Simulation summary

vdW-DF-cx run on PdPtAgGa [I4/mmm, #139], -1% biaxial strain in the (001) plane finished: density of states within about 0.2 eV of the Fermi energy = 0.257 states/eV per atom
r2SCAN+D3(BJ) run on Hf2TiSe4Te2 [C2/m, #12] finished: density of states within about 0.2 eV of the Fermi energy = 0.226 states/eV per atom
DFT-HSE06 run on TlMgInCl6 [P312, #149] finished: D_calc = 3.413 g/cm^3, mean nearest-neighbor separation = 2.603 Å, lattice constant a = 6.573 Å, length of lattice vector c = 7.231 Å, average distance from the Mg site to its 6 nearest neighbors = 2.517 Å
PET-OMAD-S (machine-learned potential) run on MgTi3N [Pm-3m, #221] finished: GH = 63.90 GPa, Young's modulus E in the Hill approximation = 166.4 GPa, stiffness matrix element C11 = 214.8 GPa, stiffness matrix element C12 = 103.0 GPa, stiffness matrix element C44 = 69.87 GPa, VRH Poisson's ratio = 0.302